Formula; Space group; System; Functional; Remark; Result
famatinite (Cu₃SbS₄); -; dilute Al impurity; r2SCAN; it replaces Sb; "heat of solution ΔH_sol at the solubility limit -0.23 eV; volume change of the host lattice -13.5 Å³ per solute atom"
tetragonal LaPt₂In₇; I4/mmm; (101) facet, In-terminated, with In and In beneath; r2SCAN; -; workfunction 3.94 eV